DFT results

[r2SCAN with HSE06's shift] amorphous Zn₀.₅₂Si₀.₃W₀.₁₈O₁.₆₆ (remark: a learned potential made the glass): calculated Tauc gap = 4.16 eV, refractive index at 633 nm = 1.800
[r2SCAN+rVV10] amorphous Se₀.₄₄Sb₀.₃₅Si₀.₁₄In₀.₀₇ (remark: a learned potential made the glass): density = 4.849 g/cm³, Young's modulus = 22.8 GPa, mean coordination = 2.85, mean bond length = 2.604 Å, formation energy = -0.221 eV/atom